First-principles data

Compound, Space group, Functional, Result
ordered ZnAl0.25In0.75NO, "P1, #1", MACE-MPA-0 (machine-learned potential), "G_VRH 45.63 GPa; isotropic Young's modulus in the Voigt–Reuss–Hill (VRH) scheme 120.3 GPa; largest normal-mode wavenumber at the simulation cell's Brillouin-zone center 659.9 cm-1; ΔH_mix relative to ZnAlNO (Pca21) and ZnInNO (Pca21) 14.01 meV/atom; Voigt-Reuss-Hill Poisson ratio ν_VRH 0.318; speed of sound (longitudinal, polycrystalline) 5.429 km/s"
ordered Cs2Tl2Te2Se0.5S0.5, "P-1, #2", PET-OMAD-S (machine-learned potential), "G_VRH 3.32 GPa; isotropic Young's modulus in the Voigt–Reuss–Hill (VRH) scheme 9.25 GPa; largest normal-mode wavenumber at the simulation cell's Brillouin-zone center 199.8 cm-1; Voigt-Reuss-Hill Poisson ratio ν_VRH 0.395; speed of sound (longitudinal, polycrystalline) 1.842 km/s; transverse sound velocity vt of the polycrystalline aggregate 0.768 km/s"
AuLa3S6, "P-1, #2", SevenNet-0 (machine-learned potential), "G_VRH 14.11 GPa; isotropic Young's modulus in the Voigt–Reuss–Hill (VRH) scheme 38.50 GPa; Voigt-Reuss-Hill Poisson ratio ν_VRH 0.364; speed of sound (longitudinal, polycrystalline) 3.587 km/s; transverse sound velocity vt of the polycrystalline aggregate 1.657 km/s; ΘD (elastic) 187.5 K"
Al4Mn5Ta, "P4/mmm, #123", MACE-MPA-0 (machine-learned potential), G_VRH 64.79 GPa; isotropic Young's modulus in the Voigt–Reuss–Hill (VRH) scheme 166.8 GPa; elastic stiffness constant C11 166.4 GPa; elastic stiffness constant C12 127.3 GPa; elastic stiffness constant C13 98.83 GPa; elastic stiffness constant C33 194.3 GPa
CsKCdPbO4, P2/m, MACE-MPA-0 (machine-learned potential), "G_VRH 27.58 GPa; isotropic Young's modulus in the Voigt–Reuss–Hill (VRH) scheme 72.84 GPa; largest normal-mode wavenumber at the simulation cell's Brillouin-zone center 429.9 cm-1; ΔH_mix relative to K2CdPbO4 (P2/m) and Cs2CdPbO4 (P2/m) 36.63 meV/atom; Voigt-Reuss-Hill Poisson ratio ν_VRH 0.321; speed of sound (longitudinal, polycrystalline) 4.006 km/s"
ordered Mg0.4Zn0.6Se0.8Te0.2, "R3m, #160", SevenNet-l3i5 (machine-learned potential), G_VRH 17.71 GPa; isotropic Young's modulus in the Voigt–Reuss–Hill (VRH) scheme 47.17 GPa; elastic stiffness constant C11 74.68 GPa; elastic stiffness constant C12 34.13 GPa; elastic stiffness constant C13 29.60 GPa; elastic stiffness constant C33 83.62 GPa
FeMoTa2, "Fm-3m, #225", EAM (force field), G_VRH 58.48 GPa; isotropic Young's modulus in the Voigt–Reuss–Hill (VRH) scheme 158.6 GPa; elastic stiffness constant C11 221.1 GPa; elastic stiffness constant C12 165.2 GPa; elastic stiffness constant C44 95.32 GPa; Voigt-Reuss-Hill Poisson ratio ν_VRH 0.356
Co2FeNi2, "I4mm, #107", PET-OMat-S (machine-learned potential), G_VRH 85.18 GPa; isotropic Young's modulus in the Voigt–Reuss–Hill (VRH) scheme 218.4 GPa; elastic stiffness constant C11 319.1 GPa; elastic stiffness constant C12 47.00 GPa; elastic stiffness constant C13 131.3 GPa; elastic stiffness constant C33 247.6 GPa